formula & space group & theory & shear modulus G [GPa] & Young's modulus of elasticity [GPa] & expt. \\
\hline
CuCd4Se5 & I-4m2 & DFT-r2SCAN & 14 & 39 & - \\
ZnHgSi₂As₄ & I4̄ & r²SCAN+rVV10 & 41 & 105 & - \\
Li₂GeTe₃ & Cmc2₁ & DFT-r2SCAN & 9 & 25 & - \\
AlAgPd₂ & P4/mmm & DFT-r2SCAN & 52 & 139 & - \\
In4SbS8 & Cm & DFT-r2SCAN & 12 & 30 & - \\
Y4NiS3 & P2/c & DFT-r2SCAN & 47 & 119 & - \\
L12 Al₃Nb & - & r²SCAN+rVV10 & 79 & 198 & - \\
SrFe2(SeO3)4 & P2/m & r²SCAN+U & 32 & 79 & - \\
hexagonal close-packed Ru & - & DFT-r2SCAN & 210 & 522 & shear modulus = 172 GPa, Young's modulus = 410 GPa (293 K) \\
GaInAg₂Se₄ & I4̄ & r²SCAN+rVV10 & 13 & 37 & - \\
Ga₂Ni₃Tm & P6/mmm & DFT-r2SCAN & 71 & 182 & - \\
AlRuO4 & P21/c & DFT-r2SCAN & 116 & 300 & - \\
Bi₄Ca₃ & Cmcm & DFT-r2SCAN & 13 & 36 & - \\
Heusler SnNi₂Sc & - & r²SCAN+rVV10 & 61 & 162 & - \\
Ga₂Au₅Ag₄ & Pbam & DFT-r2SCAN & 25 & 70 & - \\
TbTe & Fm-3m & DFT-PBEsol & 24 & 65 & - \\
RhGd & Pm3̄m & DFT-r2SCAN & 30 & 84 & - \\
AlTe & P63/mmc & r²SCAN+rVV10 & 16 & 39 & - \\
Nd4OsIn & F-43m & DFT-r2SCAN & 25 & 67 & - \\
Sc₄GeS₂ & Cmcm & r²SCAN+rVV10 & 53 & 135 & - \\
Cu2GaAlS4 & I-4 & DFT-r2SCAN & 39 & 101 & - \\
defect chalcopyrite CdIn2Te4 & I-4 & r²SCAN+rVV10 & 15 & 38 & - \\
CaTi2S4 & P-1 & DFT-r2SCAN & 44 & 107 & - \\
InZnAgSe₃ & Cm & DFT-r2SCAN & 18 & 48 & - \\
Sb₂TeSe₂ & R3m & r²SCAN+rVV10 & 21 & 52 & - \\
HgBiSb & R3m & r²SCAN+rVV10 & 10 & 26 & - \\
NiCaSiN & P4/nmm & DFT-r2SCAN & 64 & 165 & - \\
Sn₄Ni₄Ca₃ & I4̄3m & DFT-r2SCAN & 29 & 77 & - \\
Ge₂TeS₂ & Cc & r²SCAN+rVV10 & 5 & 11 & - \\
Ba3Ge2As4 & P21/c & r²SCAN+rVV10 & 26 & 64 & - \\
In₅CuS₈ & C2 & r²SCAN+rVV10 & 19 & 48 & - \\
La2GdO3 & Immm & DFT-r2SCAN & 71 & 182 & - \\